W2MoS4Te2, neutral Te antisite on the S site (site 4 of 4) in a sheet, cell size N_atoms = 27 by PBEsol (remark: doubtful) -> electron affinity 3.34 eV
CdHgOSe (Pca21), (100) surface, 10.0 Å film by LDA -> electron affinity 5.29 eV
scandium oxychloride (Pmmn, orthorhombic), freestanding sheet, number of layers: 3 by HISS -> electron affinity 3.07 eV
HfSn4SSe9 (Cm, monoclinic), freestanding sheet, number of layers: 2 by EV93 (remark: doubtful) -> electron affinity 4.90 eV
In5AlAs6 (P31m), (10-10) surface, 12.7 Å film by PBEsol -> electron affinity 4.14 eV
Si5C3 (P3m1), (11-20) surface, 6.3 Å film by r2SCAN -> electron affinity 4.73 eV
Ba3In2As4(110) surface (C2/m, monoclinic), 12.5 Å thick by HSE06 -> electron affinity 2.74 eV
SnTeS4 (C2/m), sheet, 5 layers by LDA (remark: doubtful: the cell may not be fully relaxed) -> electron affinity 5.47 eV
MgSn4ZnO6 (Cm), sheet, 1 layer by HISS (remark: doubtful) -> electron affinity 2.33 eV
BaCaPb(100) surface (P4/nmm, tetragonal), 10.5 Å thick by PBEsol -> electron affinity 2.48 eV
ZnVO3(100) surface (Pnma, orthorhombic), 10.2 Å thick by HSE06 -> electron affinity 5.16 eV
AlSiCN (P3m1), (11-20) surface, 10.8 Å film by WC -> electron affinity 3.30 eV
Pt3NiO8 (R-3m, rhombohedral), freestanding sheet, number of layers: 2 by rVV10 -> electron affinity 6.75 eV
Cs2ThI6(10-10) surface (P-3m1, trigonal), 21.7 Å thick by HSE06 -> electron affinity 2.14 eV
YScIn2N4(110) surface (P4mm, tetragonal), 7.0 Å thick by r2SCAN -> electron affinity 3.00 eV
ordered Ga0.4Al0.6As(010) surface (Cm, monoclinic), 4.0 Å thick by PBEsol -> electron affinity 3.78 eV
In3Al2N2P3(11-20) surface (R3m, rhombohedral), 7.6 Å thick by r2SCAN -> electron affinity 4.45 eV
RaI4(100) surface (P-1, triclinic), 5.8 Å thick by PBEsol -> electron affinity 4.26 eV
NaCN4H3O (Pmma, orthorhombic), freestanding sheet, number of layers: 2 by LDA -> electron affinity 2.28 eV
sodium tetraiodoaluminate(100) surface (I-4, tetragonal), 14.3 Å thick by PBEsol -> electron affinity 2.72 eV
La2LuScO6 (P3m1), (11-20) surface, 5.6 Å film by r2SCAN -> electron affinity 1.08 eV
CuIn2AsTe2(100) surface (I-4m2, tetragonal), 4.4 Å thick by HSE12 -> electron affinity 3.63 eV
YBiO3 (R-3), (0001) surface, 14.8 Å film by r2SCAN -> electron affinity 3.53 eV
ordered Pt3Ge1.5Si0.5(010) surface (Amm2, orthorhombic), 3.5 Å thick by PBEsol -> electron affinity 4.77 eV